Task: estimate the r2SCAN result for TiPtAuCu(100) (I-4m2, #119) (7.8-Å-thick slab).
Answer: work function Φ 5.0 eV

Q: What does PET-OMAD-S (machine-learned potential) give for the (110) surface of V8Au (I4/mmm) (12.5 Å film)?
A: The γ_surf is 2.9 J m⁻².

Task: estimate the HSE06 result for Ru(Mn) in MnSn2 (I4/mcm, #140) (doped with 12.5% ruthenium).
Answer: density of states within about 0.4 eV of the Fermi energy 0.405 states/eV per atom, spin polarization around the Fermi energy -13.47 %, M_tot per cell 26.98 Bohr magnetons and largest local spin magnetic moment μ_spin 4.285 Bohr magnetons

Task: estimate the r2SCAN+D4 result for Bi(Si) in AgCuCdSiTe4 (I-4, #82) (sublattice concentration 1/5).
Answer: M_tot per cell 0.962 Bohr magnetons and largest local spin magnetic moment μ_spin 0.087 Bohr magnetons

Q: What does HSE06 give for Ir2Ni (Immm, #71) (remark: doubtful: it includes the strain energy of another functional's geometry)?
A: The formation energy per atom is 0.1 eV atom⁻¹.

Q: What does HSE06 give for a neutral Zn-on-Ti antisite (11-fold site) in Ti6ZnTe2 (P-62m) (27-atom cell, from the pure elements) (remark: doubtful: it includes the strain energy of another functional's geometry)?
A: The formation energy is 1.4 eV.

Task: estimate the HSE06 result for Zn2SbNi3O8 (R-3m, #166) (remark: not the ground state).
Answer: density of states within about 0.4 eV of the Fermi energy 0.128 states/eV per atom, spin polarization around the Fermi energy 100 % and largest local spin magnetic moment μ_spin 1.560 Bohr magnetons

Q: What does HSE06 give for Ca3Pd2Ag (P4/mmm, #123)?
A: The density of states within about 0.4 eV of the Fermi energy is 0.327 states/eV per atom.

Task: estimate the HSE06 result for TiVGe (I4/mmm).
Answer: density of states within about 0.2 eV of the Fermi energy 0.427 states/eV per atom

Task: estimate the HSE06 result for Ir3Ni (I4/mmm) (remark: doubtful: it includes the strain energy of another functional's geometry).
Answer: formation energy per atom 0.1 eV atom⁻¹

Q: What does WC give for B3P2As(11-20) (P3m1, #156) (4.9-Å-thick slab) (remark: doubtful: it includes the strain energy of another functional's geometry)?
A: The γ_surf is 2.0 J m⁻².

Task: estimate the PET-OMAD-S (machine-learned potential) result for ZrSnS4 (P21, #4).
Answer: bulk modulus B_0 73 GPa

Q: What does HSE06 give for Ti substituting for Cr in MgMnCr4Se8 (I-4m2) (1 in 8) (remark: doubtful)?
A: The computed largest energy gap near the Fermi level is 1.259 eV.

Task: estimate the HSE06 result for Zn substituting for Al (site 3 of 3) in Ag3InAl2Se6 (I-4) (1 in 4).
Answer: computed largest energy gap near the Fermi level 1.595 eV and computed ε(lowest unoccupied) − ε(highest occupied) 0.000 eV

Q: What does HSE06 give for the (001) surface of TiTa2Ge6 (C222) (20.2 Å film)?
A: The computed bandgap is 0.0 eV.

Q: What does AM05 give for Ba4Cu3O6Se (Im-3m, #229)?
A: The density of states within about 0.4 eV of the Fermi energy is 0.176 states/eV per atom.